{"compound": "LiZnInF6", "space_group": "P321, trigonal", "method": "strained cells' stresses (r2SCAN)", "longitudinal elastic modulus (AMSET input) [GPa]": 109}
{"compound": "InTe (indium(II) telluride)", "space_group": "P63/mmc, hexagonal", "method": "r2SCAN+rVV10", "κ_L along the highest-κ direction at room temperature (r2SCAN, BTE) [W/m·K]": 7.66}
{"compound": "CsRb(SH)2", "space_group": "I4/m, tetragonal", "method": "r2SCAN", "r2SCAN high-frequency relative permittivity": 3.25}
{"compound": "CuInSiTe4", "space_group": "I-4, tetragonal", "method": "HSE06", "magnetization M [Bohr magnetons per atom]": 0.00}
{"compound": "SrB2O4", "space_group": "Pbcn", "method": "r2SCAN", "K_0 [GPa]": 76}
{"compound": "Li5TaO5", "space_group": "C2/m", "method": "r2SCANh", "clamped-ion dielectric permittivity ε(∞)": 3.27, "min. optical phonon freq. (Γ point) [1/cm]": 119, "highest Γ-point phonon frequency including LO–TO splitting [1/cm]": 841}
{"compound": "MgZn3Te4", "space_group": "I-42m, tetragonal", "system": "compare: mixture", "method": "LDA", "LDA equilibrium volume [Å^3/atom]": 28.21, "E_form calculated within the LDA [eV/atom]": -0.494}
{"compound": "Li3AuO3", "space_group": "P42/mnm, tetragonal", "method": "r2SCAN+rVV10", "K_0 [GPa]": 85}
{"compound": "Mg2AsN3", "space_group": "Cmc21, orthorhombic", "method": "HSE06", "computed E_g^dir [eV]": 4.22, "bandgap calculated with spin–orbit coupling (SOC) [eV]": 4.10}
{"compound": "CoTa3S6", "space_group": "P6322", "method": "r2SCAN+rVV10, with independent particles", "365 nm k value of the film": 1.44, "film n at 365 nm": 3.35}
{"compound": "AuInTe2", "space_group": "C2/c", "method": "r2SCAN+rVV10", "magnetization M [Bohr magnetons per atom]": 0.00}
{"compound": "AgMg2AlTe4", "space_group": "I-42m, tetragonal", "method": "ensemble Monte Carlo (on r2SCAN's valleys corrected by HSE06)", "mean electron velocity over the first 50 nm of travel (E = 20 kV/cm) [10⁷ cm/s]": 0.95, "electron drift velocity at 20 kV/cm [10⁷ cm/s]": 1.163}
{"compound": "CdAl4Sb4S", "space_group": "R3m", "method": "r2SCAN+rVV10", "κ_L along a at room temperature (BTE, r2SCAN) [W/m·K]": 15.17, "lattice contribution to the thermal conductivity along b at room temperature (Boltzmann transport, r2SCAN meta-GGA) [W/m·K]": 15.17, "r2SCAN BTE lattice thermal conductivity along c at room temperature [W/m·K]": 8.26, "mean free path above which phonons carry half of the heat at room temperature (Boltzmann transport, r²SCAN) [nm]": 96.4, "direction-averaged phonon thermal conductivity of the isotopically pure crystal at room temperature from the Boltzmann transport equation with r2SCAN [W/m·K]": 13.16, "four-phonon (4ph) share of scattering among the phonons responsible for heat transport at room temperature from the Peierls–Boltzmann equation in r2SCAN [%]": 20.8}
{"compound": "ThCr2Si2-type BaPd2As2", "method": "r2SCAN", "D_calc [g/cm³]": 7.80, "energy above the convex hull of competing phases [meV/atom]": 25, "cohesive energy [eV/atom]": 4.02, "density of states at the Fermi energy [per eV per atom]": 0.43}
{"compound": "Ti3AlN", "space_group": "Pm-3m, cubic", "system": "wavelength: 633, thickness: 10", "method": "PBEsol", "volume-normalized absorption cross-section of a small spherical particle in water, averaged over λ = 400–700 nm [μm² per μm³]": 11.6, "volume-normalized absorption cross-section of a small spherical particle in water, averaged over λ = 700–1350 nm [μm² per μm³]": 5.5, "imaginary part of the interband dielectric function averaged over 800–2500 nm": 27.2}
{"compound": "CaHf3N4 (0001)", "space_group": "P63/mmc, hexagonal", "method": "r2SCAN", "workfunction [eV]": 3.36}
{"compound": "BaRh2Si9", "space_group": "C2/c", "method": "r2SCAN", "κ_L along the highest-κ direction at room temperature (r2SCAN, BTE) [W/m·K]": 7.22, "lattice thermal conductivity enhancement on isotopic purification at room temperature (r2SCAN) [%]": 0.83}
{"compound": "VRu4Ga3", "space_group": "R-3m", "method": "r2SCAN", "elastic shear modulus [GPa]": 112, "E [GPa]": 290}
{"compound": "Cu2InAlSe2S2", "space_group": "P1, triclinic", "method": "HSE06", "computed VBM–CBM gap [eV]": 1.76}
{"compound": "ZnNiGe2O6", "space_group": "C2/c, monoclinic", "method": "r2SCAN+U", "computed E_g^dir [eV]": 2.62}
{"compound": "Zn2TeO5", "space_group": "C2/c", "method": "HSE06", "computed VBM–CBM gap [eV]": 3.20}
{"compound": "Ga4SnS8", "space_group": "R3m, rhombohedral", "method": "HSEsol", "magnetization M [Bohr magnetons per atom]": 0.00}
{"compound": "CsAl(SeO4)2", "space_group": "P-3, trigonal", "method": "AMSET without the carriers' screening of phonons (r2SCAN's bands fitted to HSE06's, with spin-orbit coupling)", "Fröhlich scattering fraction for electrons in the impurity-free crystal at 600 K [%]": 99, "ratio of the maximum n-type power factor along the best axis to the worst-axis power factor at the same carrier concentration (AMSET, 600 K)": 2.0, "(S²σ)_max along the best-performing axis (n-type, T = 600 K, AMSET) [μW/(cm K²)]": 1.3, "AMSET n-type conductivity at 600 K for n = 10¹⁹ cm⁻³ [S/cm]": 6, "electron drift mobility μ computed using AMSET at a carrier density of 10¹⁹ cm⁻³ and 600 K [cm²/(V s)]": 4}
{"compound": "MnAuSe4", "space_group": "P2/m, monoclinic", "method": "r2SCAN", "elastic shear modulus [GPa]": 22, "E [GPa]": 54}
{"compound": "Sr3Pd2Bi3", "space_group": "Cmcm, orthorhombic", "method": "r2SCAN+rVV10", "elastic shear modulus [GPa]": 28, "E [GPa]": 72}
{"compound": "LiCu2Ga4", "space_group": "P4/mmm, tetragonal", "method": "r2SCAN", "V/N [Å^3/atom]": 14.6}
{"compound": "ErYAl2O6", "space_group": "Pmc21, orthorhombic", "method": "HSE06", "HSE06 lattice thermal conductivity in the a direction at room temperature from the phonon BTE [W/m·K]": 9.05, "b-axis lattice thermal conductivity at room temperature (HSE06, phonon BTE) [W/m·K]": 9.37, "phonon thermal conductivity along c at room temperature from Boltzmann transport calculations with the HSE06 hybrid functional [W/m·K]": 8.14, "MFP below which phonons contribute 50% of κ_lat at room temperature (HSE06, BTE) [nm]": 84.9, "average isotopically pure lattice thermal conductivity at room temperature (BTE, HSE06) [W/m·K]": 8.91, "fraction of the scattering of heat-carrying phonons arising from four-phonon (4ph) processes in an HSE06 Boltzmann transport calculation at room temperature [%]": 4.1}
{"compound": "monoclinic tantalum(IV) telluride", "space_group": "C2/m, monoclinic", "method": "r2SCAN+rVV10, harmonic", "softest cell-doubling zone-boundary phonon in r2SCAN (imaginary frequencies given as negative) [1/cm]": 19, "r2SCAN wavenumber of the highest optical mode at Γ excluding the non-analytical term [1/cm]": 229, "lowest zone-centre optical mode frequency calculated with r2SCAN (negative if imaginary) [1/cm]": 52, "ω_max (r2SCAN) [1/cm]": 234, "largest imaginary phonon frequency from dispersion-corrected r2SCAN (given as negative, 0 if none) [1/cm]": -24}
{"compound": "TeSO5", "space_group": "P-1", "system": "(101) surface", "method": "r2SCAN", "ionization energy [eV]": 8.12}
{"compound": "Rh2Pd3 (0001)", "space_group": "R-3m, rhombohedral", "method": "PBEsol", "surface energy γ [J/m2]": 1.61}
{"compound": "Sc2Cu5Ga3", "space_group": "Cmc21", "method": "r2SCAN", "K_0 [GPa]": 115}
{"compound": "ZrCuCd2", "space_group": "I4/mmm", "method": "r2SCAN", "r2SCAN electron-phonon resistivity at room temperature in the lowest-resistivity direction, including any SOC correction [uOhm cm]": 23.16}